Computed values

Compound, Symmetry, Functional, Energy of formation [eV per atom], expt.
TiAlGe, "Cmcm, #63", r2SCAN meta-GGA, -0.45, -
Bi6TaO12, "R-3, #148", r2SCAN+rVV10, -1.64, -
Er5Zr3N8, R-3m, r2SCAN meta-GGA, -2.06, -
Hf2AlC MAX phase, "P63/mmc, #194", r2SCAN meta-GGA, -0.77, -
beta-Ge3N4, P63/m, HSE06 hybrid DFT, -0.09, Ge3N4 (phase not stated): formation enthalpy = -65.3 kJ/mol (298 K)
Ca2YAu3, "Cmmm, #65", r2SCAN+rVV10, -0.83, -
Sr3IrN3, "P63/m, #176", r2SCAN meta-GGA, -0.66, -
Ca3PdZn2, "Pnma, #62", r2SCAN meta-GGA, -0.42, -
UZr5C6, "C2/m, #12", r2SCAN meta-GGA, -0.90, -
HoCrTeO6, "P-31c, #163", r2SCAN+U+rVV10, -2.43, -
Zn4O3Te, "I-42m, #121", r2SCAN meta-GGA, -1.15, -
YInTe3, "Ama2, #40", r2SCAN+rVV10, -1.01, -
Y2ScGe2, "P4/mbm, #127", optB86b-vdW, -0.90, -
Zr5Ge2Te4, "R-3m, #166", r2SCAN+D4, -0.98, -
Na2CuFeO4, "P2/m, #10", HSE06 hybrid DFT, -1.27, -
MgRh2P, Cmcm, r2SCAN meta-GGA, -0.74, -
AgSb2F12, "P-1, #2", r2SCAN meta-GGA, -2.23, -
LuFe4Al8, I4/mmm, r2SCAN meta-GGA, -0.38, -
Sb2OSe2, P4/nmm, vdW-DF-cx, -0.56, -
Nb4BeC2, "P-3m1, #164", r2SCAN meta-GGA, -0.37, -
stannite Ag2ZnSnS4, -, HSE06 hybrid DFT, -0.49, -
SrLaMgTaO6, "Pc, #7", r2SCAN meta-GGA, -3.40, -
cubic perovskite SrMnO3, -, r2SCAN meta-GGA, -2.59, -
CsAg3Te3, "C2/m, #12", r2SCAN meta-GGA, -0.40, -